Crystal	Case	Theory	Remark	Initial-state In 1s core-level binding energy shift relative to the In average in the defect-free film [eV]	Initial-state In 1s core-level shift (CLS) from the same atom's binding energy in the pristine structure [eV]
amorphous-phase InGaZnO₄	In atom (with a share of the trapped electrons; neighbours O at 2.09, 2.11, 2.18 and 2.39 Å; nearest metal In at 2.68 Å; 4.05 Å from the defect) at interstitial H (charge -1; as a hydroxyl; nearest metals Ga at 2.5 Å, Zn at 2.7 Å, In at 3.0 Å, In at 3.2 Å and Zn at 3.6 Å)	r²SCAN	not checked against measurements; a learned potential made the glass; metals trap two of the electrons, and in HSE06 such forms are almost never as stable as charge +1; includes a lasting rearrangement of the glass; without the cell's charged background, about 0.2 eV higher per unit of positive charge; with the core hole its sign may differ	0.06	0.26